Computed values

[r2SCAN] Mo4TaW5 (P4/mmm, #123), -1.5% (001) biaxial strain: unit-cell edge length a = 3.126 angstrom, cell parameter along the c axis = 16.12 angstrom, theoretical density = 15.64 g/cm^3, average nearest-neighbor distance = 2.725 angstrom, minimum first-shell coordination distance d_min of W = 2.714 angstrom, d_max from W to its first coordination shell = 2.781 angstrom
[MACE-MPA-0 (machine-learned potential)] half-Heusler MnPtSn: ΔEf = -0.4 eV atom⁻¹
[PET-OMat-S (machine-learned potential)] Br3RbTi (P63/mmc, #194): ΔEf = -1.5 eV atom⁻¹
[LDA] AsCrOSi (Pmmn, #59), 90° spin spiral: electronic DOS in a window of about ±0.4 eV centered on the Fermi energy = 0.335 states/eV per atom, maximum site-projected spin moment = 2.801 μB, energy relative to the ferromagnetically initialized state = -53.72 meV per Cr atom
[HSE06] Hg5MgTe6 (P3m1, #156), +1% [11-20] uniaxial strain: computed bandgap = 0.2 eV
[r2SCAN] Ag4Au3Co2In3 (P3m1, #156) (remark: doubtful): electronic DOS in a window of about ±0.4 eV centered on the Fermi energy = 0.346 states/eV per atom, spin polarization near EF = -29.09 %
[LDA] F3O3SeTl3 (R3m, #160): computed min. direct gap = 1.114 eV
[r2SCAN] MgCd4Zn2Te7 (Imm2), -1% uniaxial strain along [100]: volume = 33 Å3/atom
[r2SCAN] IrLaPdSb2 (P4/nmm, #129), -3% [001] uniaxial strain: volume = 22 Å3/atom
[PBEsol] BaCl6Ni (R-3m, #166), at 1 GPa: 589 nm reflectivity = 21.11 %, refractive index n (λ = 589 nm) = 1.519, k (589 nm) = 1.165, refractive index n (λ = 193 nm) = 2.218, k (193 nm) = 0.412
[MACE-MPA-0 (machine-learned potential)] tetragonal zircon BiVO4 (I41/amd), +1.6% biaxial strain in the (100) plane, other dimensions held: strain energy Es = 6.600 meV atom⁻¹, average of the two in-plane principal stresses (tension taken as positive) = 4.217 GPa
[r2SCAN] BaCuAsF (P4/nmm): electronic DOS in a window of about ±0.2 eV centered on the Fermi energy = 0.346 states/eV per atom
[PBEsol+DMFT] MoTe2 (P-6m2): largest persistent d-electron local moment in the paramagnet = 0.054 μB, instantaneous d-shell moment (maximum over sites) = 1.787 μB
[PBEsol] Co2Fe3Ti2 (Cm, #8) (remark: doubtful): mean bond length between the Ti site and its 8 nearest neighbours = 2.499 angstrom
[SevenNet-0 (machine-learned potential)] ordered Mg0.2Hg0.8Se0.4Te0.6 (C2/m, #12): minimum optical phonon frequency ω_min at the Γ point (imaginary modes negative) = -44.15 cm-1
[OFR2] calcium diselenite (C2/c, #15) (remark: doubtful: it includes the strain energy of another functional's geometry): ΔEf = -1.5 eV atom⁻¹